crystal & system & functional & remark & result \\
\hline
AlH(CH$_3$)$_2$ on N(CH$_3$)$_2$-covered, Al-terminated Al$_3$Ti(110) (N(CH$_3$)$_2$ coverage 3.6 nm⁻²) & 1.4 nm² cell & rev-vdW-DF2 & the layer rearranges into a higher form than its reference, and a lower one may exist; an adsorbed state may be short-lived; it may split as it lands & net Bader charge on the adsorbate -0.13 e; work function change on adsorption 0.38 eV; highest harmonic wavenumber of the adsorbate 2996 cm-1 \\
SiICH$_3$ on the Sc/Si-terminated ScSi(010) surface (c < a < b setting) & - & rev-vdW-DF2 & some starts fell apart, so it may be short-lived & net Bader charge on the adsorbate -0.66 e; work function change on adsorption (one adsorbate per 1.16 nm²) 0.88 eV; highest harmonic wavenumber of the adsorbate 2969 cm-1 \\
W(CO)$_6$ on the clean wurtzite ZnO(10$\bar{1}$0) surface & coverage 0.75 per nm², intact & r2SCAN+rVV10 & - & net Bader charge on the adsorbate -0.04 e; vacuum level shift on adsorption -0.14 eV \\
Al(CH$_3$)$_2$ adsorbate on Ni$_2$Al$_3$(10$\bar{1}$1), Al-terminated & - & rev-vdW-DF2 & - & net Bader charge on the adsorbate -0.39 e; work function change on adsorption (one adsorbate per 1.21 nm²) 0.01 eV; highest harmonic wavenumber of the adsorbate 3010 cm-1 \\
trisilylamine adsorbed on GaN(0001), with NH2 on three in four of the top Ga atoms and NH3 on the rest & coverage 0.95 per nm², intact & r2SCAN+rVV10 & the slab has an unscreened polarization field & net Bader charge on the adsorbate 0.00 e; vacuum level shift on adsorption 0.06 eV \\
NO adsorbed on Si(110), with one H on each top Si atom & coverage 0.80 per nm², intact & r2SCAN+rVV10 & at best metastable, as a reacted form is lower in r2SCAN+rVV10 & net Bader charge on the adsorbate -0.02 e; vacuum level shift on adsorption -0.02 eV; magnitude of the adsorbate's Hirshfeld spin moment 0.97 μB \\
adsorbed H$_2$O on Ru(10$\bar{1}$5) bearing 1.2 preadsorbed 2,4-dimethylpentadienyl (dmpd) groups per nm² & 1.69 nm² cell, dmpd: 2,4-dimethylpentadienyl & rev-vdW-DF2 & - & net Bader charge on the adsorbate 0.00 e; work function change on adsorption -0.02 eV; highest harmonic wavenumber of the adsorbate 3449 cm-1 \\
adsorbed atomic O on (211)-oriented iridium precovered with 1.6 × 10¹⁴ EtCp ligands/cm² & 1.82 nm² cell & rev-vdW-DF2 & - & net Bader charge on the adsorbate -0.78 e; work function change on adsorption 0.02 eV; highest harmonic wavenumber of the adsorbate 552 cm-1 \\
SiH$_3$SiHSiH$_3$ adsorbed on Si-terminated IrSi(011) (axes b < a < c) precovered with 8.9 Cl per nm² & 1.57 nm² cell & rev-vdW-DF2 & the layer rearranges into a higher form than its reference, and a lower one may exist & net Bader charge on the adsorbate 0.43 e; work function change on adsorption -0.44 eV; highest harmonic wavenumber of the adsorbate 2190 cm-1 \\
Si$_2$Cl$_6$ on CO-covered, Si-terminated CoSi$_2$(111) (CO coverage 3.6 nm⁻²) & 1.12 nm² cell & rev-vdW-DF2 & - & net Bader charge on the adsorbate -0.01 e; work function change on adsorption -0.32 eV; highest harmonic wavenumber of the adsorbate 593 cm-1 \\
SiH3SiH2 adsorbed on Si-terminated NbSi2(10-12) precovered with 6.5 Br per nm² & 1.53 nm² cell & rev-vdW-DF2 & the surface itself rearranges; the layer rearranges into a higher form than its reference, and a lower one may exist; an adsorbed state may be short-lived & net Bader charge on the adsorbate -0.36 e; work function change on adsorption 0.04 eV; highest harmonic wavenumber of the adsorbate 2211 cm-1 \\
N$_2$ on Rh(111) with 3.0 preadsorbed PF$_3$ per nm² & 1.01 nm² cell & rev-vdW-DF2 & - & net Bader charge on the adsorbate -0.16 e; work function change on adsorption 0.00 eV; highest harmonic wavenumber of the adsorbate 2162 cm-1 \\